Calculated properties

## ZrNi2Si2 (P4/nmm), (100) surface, 3.8 Å film
PBEsol results
D(E) averaged from about 0.2 eV below to about 0.2 eV above E_F: 0.630 states/eV per atom

## CaP2N4 (Cc)
HSE06 results
calculated largest energy gap near the Fermi level: 5.006 eV
calculated electronic gap between occupied and empty levels: 5.006 eV

## BY (No. 63), (100) slab, thickness t = 7.0 Å
r2SCAN results
D(E) averaged from about 0.2 eV below to about 0.2 eV above E_F: 0.630 states/eV per atom

## B2GaMg2Rh5 (No. 127), Cd_Ga, sublattice concentration 1/4
PBEsol results
D(E) averaged from about 0.4 eV below to about 0.4 eV above E_F: 0.309 states/eV per atom

## AuIr2Sc4 (No. 166), Hf_Sc (11-fold site), sublattice concentration 1/16
LAK results
D(E) averaged from about 0.4 eV below to about 0.4 eV above E_F: 0.478 states/eV per atom

## O6PoPtSr (No. 149), (11-20) slab, thickness t = 10.8 Å
PBEsol results
remark: doubtful: the cell isn't fully relaxed
E_vac − E_CBM: 5.67 eV

## Bi2IInS4 (No. 12), (010) slab, thickness t = 3.9 Å
LDA results
E_vac − E_CBM: 4.27 eV

## Ga3InSe4, neutral V_Ga (site 1 of 3) in a sheet, simulation box of 32 atoms
r2SCAN+rVV10 results
remark: doubtful
work function Φ: 5.91 eV